Simulation summary

HSE06-D3(BJ)//r2SCAN+rVV10 gives the reaction O-H* + O-Pd(hfac)* → (O)2Pd* + Hhfac (later ligand exchange; following O-H* + Pd(hfac)2 → O-Pd(hfac)* + Hhfac; the grafted Pd is bonded to one O and one OH of the surface) on non-crystalline SiO2 bearing 4.1 surface OH groups per nm² (1.45 nm² supercell) (remark: not checked against measurements; may be largely strain; one patch of a glass that a learned potential made) an energy of the separated products relative to the initial state of 3.29 eV, a ΔEr to the adsorbed state, before desorption of 1.32 eV and an E_des of the gas-phase product of 1.97 eV.
DD-r2SCAN predicts that a complex of the hydrogen interstitial and a titanium-on-hafnium substitution in monoclinic HfO2 (spin magnetic moments of 0 and 1 μB in charge states +1 and 0, respectively, metastable in charge state +1) has a ΔQ in the one-dimensional configuration coordinate diagram (+1/0) of 1.75 amu^½ Å and a peak atomic displacement for the +1/0 charge-state pair of 0.14 Å.